First-principles data

low-density amorphous structure of InGaZnO<sub>4</sub> at 4.75 grams per cubic centimetre, Zn atom (with a share of the trapped electrons; neighbours O at 1.85 and 2.05 Å; nearest metal In at 2.53 Å; 2.18 Å from the defect) at an O vacancy (charge 0; the missing O was bonded to 1 In and 2 Zn; nearest metals In at 2.0 Å, Zn at 2.2 Å, Zn at 2.6 Å, Ga at 3.1 Å and Ga at 3.3 Å); r²SCAN (remark: a learned potential made the glass; includes a lasting rearrangement of the glass); Δn<sub>s</sub> in the atomic sphere relative to the same atom without the defect 0.08